First-principles data

rhombohedral InGaAl2O6 (R32), ordered R32 structure with 100% unlike-atom pairs by PBEsol+D3(BJ) (remark: doubtful) => hole mass (harmonic mean over directions) 2.946 m_e
rhombohedral lithium scandium tetrafluoride (R-3m), [0001], [1-100] shear strain component = +4.5% by DFT (PBE) (remark: doubtful) => hole mass (harmonic mean over directions) 2.310 m_e
trigonal W4S3Se5 (P3m1), ε_[0001] = +1.5%, uniaxial by r2SCAN+D3(BJ) => hole mass (harmonic mean over directions) 0.864 m_e, energy relative to the unstrained cell 0.580 meV/atom, uniaxial stress, positive in tension 0.709 GPa
delafossite AgTaN2 (R-3m), +1% biaxial strain in the (0001) plane by DFT (PBE) => hole mass (harmonic mean over directions) 0.331 m_e, energy relative to the unstrained cell 3.030 meV/atom, mean in-plane stress, positive in tension 3.663 GPa